r2SCAN meta-GGA run on Sr2La2S3OCl2 (space group #6) (remark: doubtful) finished: hole effective mass mh* harmonically averaged over directions = 2.890 m0
DFT (PBEsol) run on LiGeP (space group R3m) finished: C33 = 49.70 GPa, C44 = 14.02 GPa, polycrystalline Poisson's ratio ν (Hill average) = 0.247, polycrystalline longitudinal elastic wave velocity vl = 4.873 km/s, transverse elastic wave velocity in the polycrystal = 2.825 km/s, Debye temperature (elastic) = 353.3 K
DFT (PBEsol) run on Rb2ZnF6 (rubidium zinc fluoride) (space group #225) finished: Hill shear modulus = 6.42 GPa, Young's modulus (Voigt–Reuss–Hill average) = 17.28 GPa, C11 = 26.65 GPa, C12 = 14.76 GPa, C44 = 6.76 GPa, polycrystalline Poisson's ratio ν (Hill average) = 0.346
WC run on Zr8LiPdAg2 (space group I4/mmm) (remark: doubtful: it includes the strain energy of another functional's geometry) finished: Zr4PdAg–Zr4LiAg mixing energy (P4/mmm endmembers as reference) = -11.82 meV atom⁻¹
r2SCAN meta-GGA run on Nb2AlC MAX phase (space group P63/mmc) finished: atomic volume = 14.5 Å³/atom
WC run on Si2SnGe (space group Cc) finished: atomic volume = 23.8 Å³/atom
r2SCAN meta-GGA run on hexagonal gallium(III) sulfide (space group #169) finished: static relative permittivity = 9.3; vs measured: Ga2S3 (γ, F-43m): static permittivity 7.5 (298 K, infrared reflectivity)
HSE06 hybrid DFT run on Sr4NiAu intermetallic (space group #123) finished: theoretical energy band gap = 0.00 eV